Simulation summary

crystal, system, method, remark, result
cyclo[CCHCHCHCH] adsorbed on Rh(111) precovered with 3.0 I per nm², slab cell with a surface area of 1.01 nm², rev-vdW-DF2, -, "adsorbate net charge from Bader charge analysis -0.33 e; work function change upon adsorption, ΔΦ -0.26 eV; highest harmonic wavenumber of the adsorbate 3099 cm⁻¹"
amorphous InGaZnO4 of low density (4.75 g/cm³), "O atom (bonded to 1 In, 1 Ga and 1 Zn at 1.83 to 2.09 Å) (the lower in coupling of 2 such), defect-free, quenched sample 7", r²SCAN with semicore states, such values missed their lab check; a learned potential made the glass, ¹⁷O C_Q 4.09 MHz
(110) face of silicon capped with chlorine atoms, "neutral As atom on Si's site, in-plane supercell area 1.25 nm²", r²SCAN+rVV10, this method missed its lab check; includes the strain of a crowded layer, "segregation energy from the sixth atomic layer to the top atomic layer, negative if favourable 0.34 eV; total-energy difference E_2nd layer − E_6th layer 0.04 eV; energy change on moving the atom from the sixth layer to the third layer 0.05 eV; energy change on moving the atom from the sixth to the fourth layer 0.00 eV; segregation energy from the sixth atomic layer to the top atomic layer, with that site's Cl gone to the gas as ½ Cl2 (negative if favourable) 0.23 eV"
"amorphous Si3N4 film surface with NH2 and NH site densities of 4.3 and 4.3 nm⁻², respectively", "reaction [C5H7O2]* + RuCpEt(CO)2 → [C5H7O2]Ru(C5H5)Et(CO)* + CO (RuCpEt(CO)2 = dicarbonyl(cyclopentadienyl)(ethyl)ruthenium) at a full inhibitor layer of acetylacetone (enol) (bound by Hacac + NH2* → C5H7O2* + NH3; 3.4 per nm²), less one molecule per cell,, in-plane cell area 1.16 nm², pressure of the gas 10 Pa", transition-state theory on HSE06-D3(BJ)//r²SCAN+rVV10, not checked against measurements; an unconfirmed saddle; its edge-sharing tetrahedra may be unusually reactive; one patch of a glass that a learned potential made; the slab has a lower form; with estimated vibrations, log10(k/s⁻¹) from the adsorbed state at 250 °C -11.5
gaseous SeH(OtBu), name: (tert-butoxo)hydridoselenium, r²SCAN-D4//ωB97X-D3(BJ), not checked against measurements, vertical ionisation energy (VIE) 8.64 eV; adiabatic electron affinity (AEA) 0.90 eV; vertical photodetachment energy of the anion 2.26 eV
amorphous InGaO_x (In/Ga = 3/1), "Ga atom (neighbours O at 1.82, 1.83 and 1.85 Å; H at 1.63 Å; nearest metal Ga at 3.23 Å; 1.63 Å from the defect) at an O vacancy holding one H (charge +1; as H on metal; the missing O was bonded to 3 In and 1 Ga; nearest metals Ga at 1.7 Å, In at 2.2 Å, In at 2.5 Å, Ga at 3.3 Å and In at 3.4 Å)", HSE06 ΔSCF on r²SCAN geometries, "not checked against measurements; a learned potential made the glass; without the cell's charged background, about 0.2 eV higher per unit of positive charge", ΔBE(Ga 2p) relative to the Ga mean in the defect-free film 0.39 eV
OH-terminated amorphous Al2O3 (7.2 OH nm⁻²), "reaction O-H* + WCl5 → O-WCl4* + HCl at a full inhibitor layer of acetic acid (bound by AcOH + OH* → C2H3O2* + H2O; 5.4 per nm²), less one molecule per cell,, in-plane cell area 1.11 nm²", optB88-vdW//r²SCAN+rVV10, not checked against measurements; one patch of a glass that a learned potential made; the reference layer relaxed to a lower form; the slab has a lower form, "overall reaction energy, separated reactants to separated products -0.35 eV"
OH-terminated α-cristobalite SiO2(101) with 4.9 single Si-OH groups per nm², "band of the antisymmetric C-H stretch of CH3 bonded to O (4 modes per cell) at the reacting site after the step O-H* + SiPh(OMe)3 → O-SiPh(OMe)2* + MeOH, 1.6 nm² per periodic cell", DFT-PBEsol, the product may have lower forms, d_avg of the bonds involved in the stretching mode 1.103 Å
the gas-phase dissociative ionization e⁻ + InCl(NMe3) → InCl + NMe3⁺ + 2 e⁻, -, CCSD(T)//ωB97X-D3(BJ), not checked against measurements, thermochemical threshold E_th(0 K) 8.44 eV
amorphous In-Zn oxide (In:Zn = 1:5), "O atom (bonded to 4 Zn; 2.82 Å from the defect) at interstitial H (charge -1; as a hydroxyl; nearest metals Zn at 2.4 Å, Zn at 2.5 Å, Zn at 2.5 Å, Zn at 2.5 Å and Zn at 2.6 Å)", DFT-r2SCAN, "such values missed their lab check; a learned potential made the glass; it may ionize in a larger cell; metals trap two of the electrons, and in HSE06 such forms are almost never as stable as charge +1; the sign means little, as η is near 1", ¹⁷O C_Q 2.41 MHz; η (EFG) 0.90
HF2⁻-induced splitting of the Nb–N bond in the oxidized niobium nitride surface model NbO(OH)2-NHNbO(OH)2 under aqueous conditions, "3 additional explicit water molecules, 1 M etchant, pathway in which the metal first binds the incoming group", ωB97M-V/SMD//B3LYP-D4, "this method missed its lab check; includes the metal's uptake of water; the metal may hold too few waters; forms with a further bridge, which can be much lower, were left out", "Gibbs free energy of the reactant complex relative to the separated reactants at 25 °C -49.2 kJ mol⁻¹; relative Gibbs energy of TS1 (Nb-F formation, 25 °C, separated reactants taken as zero) -13.8 kJ mol⁻¹; Gibbs free energy of the first intermediate (bond intact, new non-water ligand on the metal) relative to the separated reactants at 25 °C -101.0 kJ mol⁻¹; relative free energy of TS2 at 25 °C (Nb-F bond formation, separated reactants taken as zero) -92.0 kJ mol⁻¹; Gibbs free energy change at 25 °C from the separated reactants to the second intermediate, with the bond intact and a new non-water ligand on the metal center -110.1 kJ mol⁻¹; ΔG(separated reactants → product complex) at 25 °C -127.4 kJ mol⁻¹"
a free-standing (-111) film of 5 cation layers cut from monoclinic (P21/c) Hf0.5Zr0.5O2, "Hf and Zr in alternate planes, with 4 × (O added as a peroxide) on each face per 44 Å² cell", r²SCAN+rVV10, not checked against measurements, "γ_surf (mean of both faces, relative to the crystal and free O2 at 0 K) 2.25 J/m²; formation energy relative to monoclinic P21/c bulk and gas-phase O2 at 0 K 617.9 meV per cation; peroxide formation energy per added O, referenced to the clean slab and O2 (negative = exothermic) 0.565 eV; absolute value of the vacuum-level discontinuity across the film 0.05 eV; ionization potential change ΔI compared with the bare slab (bulk valence band top to vacuum level, both faces averaged) 1.66 eV"
neutral Zr atom interacting with a neutral Re atom in vacuum, "lowest state found, repulsive part of V(R), classical collision of moving Zr with stationary Re, lab-frame projectile energy", scalar-relativistic r²SCAN, not checked against measurements, nuclear stopping cross-section S_n(E) at E = 149 eV 309 eV Å²; nuclear stopping cross-section S_n(E) at E = 447 eV 633 eV Å²; nuclear stopping cross-section S_n(E) at E = 1490 eV 1250 eV Å²; nuclear stopping cross-section S_n(E) at E = 4470 eV 2090 eV Å²
gas-phase dissociation Rh(C5Me5)(CO)2 → Rh(CO)2 + C5Me5, -, B2GP-PLYP-D3(BJ)//ωB97X-D3(BJ), not checked against measurements, BDE at 0 K 4.19 eV
NH3 adsorbate on the clean (111) surface of copper, "adsorbed without dissociation, 1.14/nm²", RPBE, the same calculation in r2SCAN+rVV10 missed its lab check, binding energy to the surface (negative if bound) -0.28 eV
"amorphous MoO3 with 4.1 OH per nm² (a model of molybdenum's native oxide), carrying the product of O-H* + MoO2Cl2 → O-MoO2Cl* + HCl", "reaction MoO2Cl* + H2 → MoHOCl(OH)*, 1.46 nm² cell, gas at 10 Pa", transition-state theory on HSE06-D3(BJ)//r²SCAN+rVV10, "not checked against measurements; one patch of a glass that a learned potential made; the precursor's own reaction is doubtful; the product can fall back, so it assumes a further step that takes 1 s", "log10 of the net rate per site in s⁻¹ at 150 °C, for this reaction in the absence of competing ones -15.5; log10 of the net rate per site in s⁻¹ at 250 °C, for this reaction in the absence of competing ones -12.7; log10 of the net rate per site in s⁻¹ at 350 °C, for this reaction in the absence of competing ones -12.2; log10 of the net rate per site in s⁻¹ at 450 °C, for this reaction in the absence of competing ones -12.0"